Calculated properties

When a surface Pd atom (bonded to 9 Pd, and to Cl of the adsorbate; level with the adsorbate-free surface's top heavy atom; one of 2 alike) beside intact adsorbed MoO2Cl2 on uncovered (111) face of palladium (coverage 0.95 per nm²) is calculated with r2SCAN ΔSCF on r2SCAN+rVV10 geometries (remark: its lab check passed, but had no case like this; at best metastable, as a reacted form is lower), the Pd 3d5/2 BE (vs. E$_{F}$, one-point calibration to experiment) is 335.20 eV, the ΔBE(Pd 3d5/2) vs. the substrate peak is 0.11 eV, the Pd 3d5/2 initial-state shift vs. the substrate line is 0.01 eV and the final-state contribution to the Pd 3d5/2 core-level shift relative to the substrate peak is 0.10 eV.